Simulation summary

VMoNi10 (P-1) by HSE06 => calculated band-gap energy 0.00 eV
YAuP$_{2}$ (I$\bar{4}$m2, No. 119) by HSE06 => calculated band-gap energy 0.00 eV
ZrSn3O8 (Pmmm) by evGW@r²SCAN => calculated band-gap energy 3.95 eV
InAl$_{4}$BP$_{6}$ (P3m1, No. 156) by WC => calculated band-gap energy 0.39 eV
Mg$_{2}$HfO$_{4}$ (C2/m, No. 12), biaxially strained by -2.25% in the (100) plane, cell otherwise fixed by r²SCAN50 => calculated band-gap energy 8.98 eV
Pb$_{2}$Sn$_{2}$Se$_{2}$TeS (Cm, No. 8), +0.8% strain applied along the [010] axis by HSE06 => calculated band-gap energy 0.56 eV
half-Heusler TiPtGe (F-43m), at 5 GPa by HSE06 => calculated band-gap energy 1.71 eV
BaCa$_{2}$SeO$_{6}$ (R$\bar{3}$, No. 148), biaxial ε$_{∥}$ = -1%, (0001) plane by HSE06 => calculated band-gap energy 4.73 eV
Mg$_{2}$CdZn$_{3}$S$_{6}$ (P3m1, No. 156) by r²SCAN+rVV10 => calculated band-gap energy 1.16 eV
D019 MoRh$_{3}$ by HSE12s => calculated band-gap energy 0.00 eV
InGa2Al2As5 (Imm2) by PBE0 => calculated band-gap energy 2.23 eV
Zr$_{4}$Ti$_{4}$Si$_{3}$Ge (I4mm, No. 107) by PBEsol+DMFT => calculated band-gap energy 0.00 eV
AgCuAl$_{2}$ (I$\bar{4}$m2, No. 119), using the AgCuZn$_{2}$ cell parameters by r²SCAN => calculated band-gap energy 0.00 eV
Hf$_{2}$PtSe$_{6}$ (P$\bar{3}$m1, No. 164) by LDA (remark: doubtful: the gap is so narrow that the bands may be crossed or inverted) => calculated band-gap energy 0.14 eV
AcZn$_{2}$PAsN$_{3}$ (Cm, No. 8) by HISS+SOC => calculated band-gap energy 2.28 eV
PtNiGe$_{2}$ (Pmc2$_{1}$, No. 26) by optB88-vdW => calculated band-gap energy 0.00 eV